## amorphous InGaZnO4 (a-InGaZnO4), O atom (neighbours Ga at 1.85 Å (which has 4 O), Zn at 1.96 Å (4 O), Zn at 2.03 Å (4 O), In at 2.35 Å (6 O)), sample 3, generated by quenching, no defect introduced, smeared by 1 eV, energy axis anchored to the peak position measured for ZnO
r2SCAN with half a core hole results
remark: such values missed their lab check; a learned potential made the glass
O K-edge absorption threshold (taken at a cross-section of 0.25 Mb): 532.29 eV
O K-edge XAS intensity-weighted average energy (IWAE, 528–548 eV): 538.73 eV
X-ray absorption peak energy E_p (O K edge, 1st of 3 peaks): 534.5 eV
O K-edge absorption peak energy (2nd of 3 peaks): 537.3 eV
E_peak (O K-edge absorption, peak 3 of 3): 546.0 eV